compound; symmetry; case; method; remark; result
an O vacancy near the interface of amorphous HfO2 on amorphous In2O3; -; 2.0 Å into the amorphous HfO2 from interface 1, total charge +1, reaction: H in the O vacancy → the vacancy + H on a nearby anion; HSE06 + transition-state theory with a kT/h prefactor; "one path at one site in one model; not checked against measurements"; "log10 of the zero-point-corrected forward rate per second (at 125 °C) -5.7; log10 of the zero-point-corrected forward rate per second (at 400 °C) 2.1"
Cu native-oxide surrogate, Cu2O(100) with 5.6 bridging OH per square nanometer; -; reaction O-H* + Ru(chd)(CO)3 → O-Ru(CO)3(chd·H)* (Ru(chd)(CO)3 = tricarbonyl(1,3-cyclohexadiene)ruthenium), 1.43 nm² of surface per supercell; optB88-vdW//r²SCAN+rVV10; "r2SCAN+rVV10 missed its lab check on barriers; a lower path may exist"; "activation barrier (from the adsorbed state) 1.46 eV; transition-state energy (relative to the separated reactants) 0.66 eV"
bare Cu(111) versus amorphous SiO2 with 4.1 OH per nm²; -; "initial uptake of (cyclopentadienyl)tris(dimethylamido)hafnium after the inhibitor 2,2,6,6-tetramethyl-3,5-heptanedione (enol) (100 Pa; a layer with a one-molecule gap in each cell wherever it stays), precursor at 10 Pa"; transition-state theory on r²SCAN+rVV10 (no better than guessing on published processes); "this method missed its lab check on sticking probabilities; first steps on ideal surfaces, not a film's selectivity; one patch of a glass that a learned potential made; the slab has a lower form; this approach missed its lab check on selectivity; uptake on Cu(111) may be too high; uptake on SiO2 is rough"; "log10 of the uptake rate on Cu(111) over that on SiO2 (150 °C) 0.0; log10 of the uptake rate on Cu(111) over that on SiO2 (250 °C) 0.5"
the gas-phase dissociative ionization e⁻ + GaCl2(SMe) → GaCl2 + SMe⁺ + 2 e⁻; -; -; ωB97M-V//ωB97X-D3(BJ); not checked against measurements; thermochemical threshold energy at 0 K 12.44 eV
transition state of the gas-phase reaction Hf(MeCp)2(CH3)2 + Si(NH2)4 → Hf(NHSi(NH2)3)(MeCp)2(CH3) + CH4; -; "singlet path; second reactant: a molecular model of an amino group; surface modeled: silicon nitride"; ωB97X-D3(BJ); -; "H-C distance (forming bond) 1.42 Å; H-C Mayer bond order (forming bond) 0.44"
gas-phase reaction AsH2(OiPr) → AsH2(OH) + propene; -; -; PBE0-D3(BJ); -; "magnitude of the transition state's imaginary frequency 1664 cm-1; C-H distance in the transition state (breaking bond) 1.337 Å; O-C distance in the transition state (breaking bond) 2.005 Å; O-H distance in the transition state (forming bond) 1.296 Å"
AlH3Cl adsorbed on Co(0001); -; -; r²SCAN+rVV10//rev-vdW-DF2; the same calculation in rev-vdW-DF2 missed its lab check; formation energy (against Al(s), HCl(g) and H2(g)) -3.41 eV
cubic Y2O3; -; point defect Vac_O, charge -1, spin 1/2, about C1 symmetry, nucleus: Y with 6 O at 2.24 to 2.38 Å, 3.9 Å from the atom with the most spin; r²SCAN on HSE06 geometries; "hardly checked against measurements for such a metal; the orbital term is left out, and may be large; the isotropic part lacks core polarization"; "isotropic ⁸⁹Y hyperfine coupling a -8.32 MHz; axial ⁸⁹Y hyperfine coupling b (A∥ = a + 2b) -1.88 MHz"
amorphous indium gallium oxide with an atomic In:Ga ratio of 1:5; -; "Ga atom (bonded to 4 O; 3.75 Å from the defect) at an O vacancy holding one H (charge -1; as H on metal; the missing O was bonded to 3 Ga; nearest metals Ga at 1.6 Å, In at 1.8 Å, Ga at 2.1 Å, Ga at 3.1 Å and Ga at 3.4 Å)"; r²SCAN; "not checked against measurements; a learned potential made the glass; metals trap two of the electrons, and in HSE06 such forms are almost never as stable as charge +1; without the cell's charged background, about 0.2 eV higher per unit of positive charge; with the core hole its sign may differ"; "initial-state Ga 1s binding-energy shift (relative to its element's mean in the defect-free film) -0.30 eV; initial-state Ga 1s binding-energy shift (relative to the same atom without the defect) -0.10 eV"
adsorbate layer of CH3 on Si-terminated RhSi(011) with the MnP structure (axes c > a > b); -; slab area 1.58 × 10⁻¹⁴ cm² per cell; r²SCAN+rVV10//rev-vdW-DF2; not checked against measurements; "mean adsorption energy per adsorbate (negative if bound) (0.6 per nm²) -2.59 eV; mean adsorption energy per adsorbate (negative if bound) (2.5 per nm²) -2.57 eV; mean adsorption energy per adsorbate (negative if bound) (3.8 per nm²) -2.52 eV; mean adsorption energy per adsorbate (negative if bound) (5.1 per nm²) -2.49 eV; mean adsorption energy per adsorbate (negative if bound) (6.3 per nm²) -2.31 eV; mean adsorption energy per adsorbate (negative if bound) (7.6 per nm²) -2.18 eV"
Y2CH2; P-3m1; crystal structure from r2SCAN; r²SCAN; -; "product ρλ of resistivity and mean free path (constant mean free path, along a) 162 ×10⁻¹⁶ Ω m²; product ρλ of resistivity and mean free path (constant mean free path, along c) 113 ×10⁻¹⁶ Ω m²; product ρλ of resistivity and mean free path (constant mean free path, from the conductivity's mean over directions) 141 ×10⁻¹⁶ Ω m²"
an O vacancy in amorphous InGaZnO4 of low density (5.53 g/cm³); -; -; HISS; "a learned potential made the glass; not checked against measurements"; standard deviation over sites of the lowest single-hop barrier (charge +2, the vacancy moves) 0.44 eV